Calculated properties

| formula | system | functional | remark | result |
|---|---|---|---|---|
| gaseous RuF4 | name: ruthenium tetrafluoride | G0W0@ωB97X-D3(BJ)//ωB97X-D3(BJ) | not checked against measurements | binding energy of the occupied level numbered 7 from the HOMO, degenerate sets counted once 15.1 eV; binding energy of the occupied level numbered 8 from the HOMO, degenerate sets counted once 15.5 eV; binding energy of the occupied level numbered 9 from the HOMO, degenerate sets counted once 16.1 eV; binding energy of the occupied level numbered 10 from the HOMO, degenerate sets counted once 16.1 eV; binding energy of the occupied level numbered 11 from the HOMO, degenerate sets counted once 17.2 eV; binding energy of the occupied level numbered 12 from the HOMO, degenerate sets counted once 17.2 eV |
| amorphous ternary oxide containing indium and zinc in a mole ratio of 1 to 5 | Zn atom (bonded to 4 O; 3.97 Å from the defect) at interstitial H (charge -1; as H on metal; nearest metals Zn at 1.7 Å, Zn at 1.7 Å, Zn at 1.9 Å, Zn at 3.1 Å and Zn at 3.2 Å) | HSE06 on r2SCAN geometries | such values missed their lab check; a learned potential made the glass; usually not the lowest form at this charge | QCC C_Q for Zn-67 20.8 MHz |